Cd2OSe (Cmc21), (100) surface, 3.7 Å film by r²SCAN → mean nearest-neighbour distance 2.198 angstrom, film thickness measured between the outermost atomic centers 3.104 angstrom, min. internuclear distance 2.074 angstrom
Ru1 V2, (0001)-oriented slab, thickness ≈ 13 Å, indexed as {111} in the underlying cubic cell, Cr substituted for the outermost V by GGA-PBEsol → mean nearest-neighbour distance 2.433 angstrom, z_max − z_min of the atomic positions 11.63 angstrom, nearest-neighbour separation between a substitutional atom and the host film 2.234 angstrom
Ca1 P1 S3 (R-3), nanosheet, 1 layer thick by HSE06+D3 → mean nearest-neighbour distance 2.185 angstrom, z_max − z_min of the atomic positions 3.332 angstrom, lattice constant a 6.508 angstrom
Mn1 Ti1 W2, (110)-oriented slab, ~9 Å thick, outermost Ti replaced by Nb by GGA-PBEsol → mean nearest-neighbour distance 2.566 angstrom, z_max − z_min of the atomic positions 6.679 angstrom, nearest-neighbour separation between a substitutional atom and the host film 2.664 angstrom
Al3 Cr1, (0001)-oriented slab, ~9 Å thick, outermost Al replaced by Ga by GGA-PBEsol → mean nearest-neighbour distance 2.641 angstrom, z_max − z_min of the atomic positions 7.103 angstrom, nearest-neighbour separation between a substitutional atom and the host film 2.717 angstrom
pyrite PdN2(110) slab (Pa-3), slab thickness = 3.4 Å by GGA-PBEsol → mean nearest-neighbour distance 1.373 angstrom, min. internuclear distance 1.123 angstrom
Cd1 Hg2 Se5 Zn2(100) slab (I-4m2), slab thickness = 4.2 Å by HSE → mean nearest-neighbour distance 2.482 angstrom, film thickness measured between the outermost atomic centers 2.733 angstrom, min. internuclear distance 2.378 angstrom
Co1 Mo1 Ru2(11-20) slab (P-6m2), slab thickness = 6.7 Å by r²SCAN → mean nearest-neighbour distance 2.499 angstrom, film thickness measured between the outermost atomic centers 5.473 angstrom, min. internuclear distance 2.334 angstrom
B1 Fe2 Mn1(100) slab (I-4), slab thickness = 8.3 Å by r²SCAN → mean nearest-neighbour distance 2.117 angstrom, film thickness measured between the outermost atomic centers 7.925 angstrom, min. internuclear distance 2.032 angstrom
Al1 Ga2 La1 Mg1(100) slab (I-4m2), slab thickness = 4.3 Å by r²SCAN → mean nearest-neighbour distance 2.694 angstrom, film thickness measured between the outermost atomic centers 3.442 angstrom, min. internuclear distance 2.531 angstrom
Ge4 Pt2 Rh1(010) slab (C2/m), slab thickness = 6.7 Å by r²SCAN → mean nearest-neighbour distance 2.409 angstrom, film thickness measured between the outermost atomic centers 5.096 angstrom, min. internuclear distance 2.369 angstrom
perovskite CaCrO3(001) slab, slab thickness = 7.8 Å by r²SCAN (remark: not the ground state) → mean nearest-neighbour distance 1.923 angstrom, film thickness measured between the outermost atomic centers 7.280 angstrom, min. internuclear distance 1.684 angstrom